Computed values

Crystal  Symmetry  System  Functional  Result  experiment
Al6GaYN8  P-42m  Sc_Y defect, 1-in-4 replacement  RS-DDH  computed widest gap near the Fermi level 4.343 eV; computed gap between filled and empty levels 4.343 eV  -
Ba2CoSi2O7  C2/c  N substituting for O (site 2 of 4), 1 in 28  hybrid DFT (HSE06)  computed widest gap near the Fermi level 2.718 eV; computed gap between filled and empty levels 2.718 eV; net spin moment of the cell 13 μB; largest spin moment on one atom 2.857 μB  -
α-SnS  Pnma  C_S defect, 1-in-16 replacement  hybrid DFT (HSE06)  computed widest gap near the Fermi level 0.975 eV; computed gap between filled and empty levels 0.000 eV  undoped SnS (Pnma): band gap = 1.1 eV
AlIn2BSb4  Pmm2  Be_B defect, 1-in-4 replacement  r²SCAN+D3(BJ)  computed widest gap near the Fermi level 0.423 eV; computed gap between filled and empty levels 0.000 eV  -
YGe2TaO8  I-4m2  neutral O vacancy (site 1 of 2), 36-atom cell  HSE06@PBE  computed widest gap near the Fermi level 3.815 eV; computed gap between filled and empty levels 3.815 eV  -
chalcopyrite-type SnZnP2  -  Mo_Sn defect, 1-in-10 replacement  GW (G0W0@r²SCAN)  computed widest gap near the Fermi level 1.063 eV; computed gap between filled and empty levels 1.063 eV  undoped SnZnP2 (I-42d): band gap = 1.45 eV (298 K)
TiS3  P21/m  Bi_Ti defect, 1-in-8 replacement  DFT (LDA)  computed widest gap near the Fermi level 0.250 eV; computed gap between filled and empty levels 0.000 eV  undoped TiS3 (P21/m): band gap = 1.3 eV
ScRbTe2  R3m  Sb_Te defect (site 2 of 2), 1-in-14 replacement  vdW-DF3-opt1  computed widest gap near the Fermi level 0.754 eV; computed gap between filled and empty levels 0.000 eV  -